First-principles data

* triclinic C26H32Cl4N4O2Pt (P-1): r2SCAN+rVV10 mh* (3° from b*) 8.1 m0, mh* at 18° from [10−1] 17 m0, mh* at 14° from [101] 33 m0
* monoclinic La8Zn2In (C2/m): DFT-r2SCAN In 5s electron count per atom (filled states) 1.2, normalized first moment of the occupied In 5s projected density of states about EF -5.31 eV, In 5p electron count per atom (filled states) 2.1, normalized first moment of the occupied In 5p projected density of states about EF -1.34 eV
* C14H8S2 (P21/c): r2SCAN+rVV10 elastic stiffness C11 38.1 GPa, elastic stiffness C12 5.5 GPa, elastic stiffness C13 6.9 GPa, elastic stiffness C22 17.2 GPa, elastic stiffness C23 11.2 GPa, elastic stiffness C33 13.8 GPa
* YSc6Te8 (Fm-3m): r2SCAN+rVV10 V/N 26.8 Å3/atom
* triclinic C20H16N4O16Yb2 (P-1): r2SCAN+rVV10 elastic stiffness C44 11.7 GPa, elastic stiffness C55 27.2 GPa, elastic stiffness C66 16.4 GPa, elastic stiffness C14 8.2 GPa, elastic stiffness C15 1.2 GPa, elastic stiffness C16 -5.9 GPa
* Na2TbMoO4(PO4) (Ibca): r2SCAN shifted to the HSE06 gap static refractive index n(0) 1.74, electronic contribution to the dielectric constant 3.01, index of refraction n for 589 nm light 1.76, zero-frequency electronic birefringence Δn(0) 0.046, birefringence at a wavelength of 589 nm 0.048, Abbe number Vd 39
* monoclinic Ca6AsP2Br3 (C2/m): r2SCAN+rVV10 CBM effective mass 0.47 m0
* orthorhombic CsTiVF6 (Imma): r2SCAN+U conduction-band effective mass along b 2.4 m0, me* along c 48 m0
* Cs2NaMoCl6 double perovskite: r2SCAN+U+rVV10 shifted to the HSE06 gap direct absorption edge (α = 10 μm⁻¹) 5.15 eV, α_direct at λ = 589 nm 0.00 per μm, ideal solar cell efficiency for a 0.5 μm thick absorber with direct absorption only 0.0 %
* triclinic C8H8EuNO9 (P-1): r2SCAN+rVV10 V/N 9.8 Å3/atom
* hexagonal NbSeS (P6_3mc): r2SCAN+rVV10 minimum Nb–S interatomic distance 2.48 angstrom, minimum Nb–Se interatomic distance 2.61 angstrom
* tetragonal Rb2NaPdF6 (I4/mmm): DFT-r2SCAN magnetic moment 0.00 μB per atom
* orthorhombic RaNb2Xe5F22 (Fmmm): DFT-r2SCAN V/N 19.9 Å3/atom
* tetragonal V5Cr4Ru (P4/mmm): DFT-r2SCAN (remark: metallic, and in good metals electrons carry most of the heat) bulk/shear modulus ratio 1.96, longitudinal sound velocity 5.92 km s⁻¹, shear-wave speed cs 3.26 km s⁻¹, average speed of sound 3.64 km s⁻¹, Debye temperature (ΘD) 463 K, minimum lattice thermal conductivity κ_min 1.3 W/(m·K)
* rhombohedral Zr5P2Se4 (R-3m): r2SCAN+rVV10 small-sphere absorption in water over the 400–700 nm range 19 μm²/μm³, small-sphere absorption in water over the 700–1350 nm range 4.7 μm²/μm³
* rhombohedral Ca2AsAt (R-3m): r2SCAN+rVV10 V/N 31.6 Å3/atom
* orthorhombic HfTi2Ir (Immm): DFT-r2SCAN V/N 17.1 Å3/atom
* orthorhombic CuGaZrS3 (Cmcm): DFT-r2SCAN r²SCAN bandgap excluding SOC 0.81 eV
* CaGe (Cmcm): DFT-r2SCAN small-sphere absorption in water over the 400–700 nm range 10 μm²/μm³, small-sphere absorption in water over the 700–1350 nm range 6.2 μm²/μm³
* rhombohedral BiMo6Se8 (R-3): DFT-r2SCAN mean Bader charge on bismuth atoms 1.14 e, mean Bader charge on molybdenum atoms 0.83 e, mean Bader charge on selenium atoms -0.76 e
* tetragonal ScNbSb (I4/mmm): DFT-r2SCAN small-sphere absorption in water over the 400–700 nm range 18 μm²/μm³, small-sphere absorption in water over the 700–1350 nm range 5.5 μm²/μm³
* tetragonal V4MoSn (P4/mmm): DFT-r2SCAN density of states at the Fermi energy 0.61 per eV per atom
* orthorhombic Ca3Ag4Ge4 (Immm): DFT-r2SCAN mean Bader atomic volume of calcium 14.2 Å^3, mean Bader atomic volume of silver 21.9 Å^3, mean Bader atomic volume of germanium 25.1 Å^3
* tetragonal Y2MgIn2 (P4/mbm): DFT-r2SCAN mean Bader atomic volume of yttrium 19.4 Å^3, mean Bader atomic volume of magnesium 12.7 Å^3, mean Bader atomic volume of indium 41.5 Å^3